According to DFT-r2SCAN, Nb₅B₈F₂ (R-3m) has a heat of formation of -1.04 eV per atom. At the r2SCAN+rVV10 level, Al₆Pt (P4/mmm) shows a heat of formation of -0.32 eV per atom. At the DFT-HSE06 level, BiBaRb (Pnma) shows a heat of formation of -0.83 eV per atom. At the r2SCAN+rVV10 level, AcOI (P4/nmm) shows a heat of formation of -3.11 eV per atom. According to DFT-r2SCAN, Ge₂AsSeCl₃ (Pm) has a heat of formation of -0.65 eV per atom. Measurements on SnNi3 (P63/mmc) find a formation enthalpy of -0.252 eV/atom (298 K). According to DFT-r2SCAN, D019 SnNi₃ has a heat of formation of -0.13 eV per atom. At the optB86b-vdW level, InNaBr₂ (Cmcm) shows a heat of formation of -1.14 eV per atom. At the DFT-r2SCAN level, ZnCdGe₂O₆ (R3) shows a heat of formation of -1.68 eV per atom. According to DFT-r2SCAN, Zn₂Cu₃S₅ (P6₃/mmc) has a heat of formation of -0.54 eV per atom. According to DFT-r2SCAN, B2 ZnTi (Pm-3m) has a heat of formation of -0.23 eV per atom. According to DFT-r2SCAN, Cu₂Ti₂CsAs₄ (C222) has a heat of formation of -0.55 eV per atom. At the r2SCAN+rVV10 level, Pt₂Li₅ (Ibam) shows a heat of formation of -0.32 eV per atom.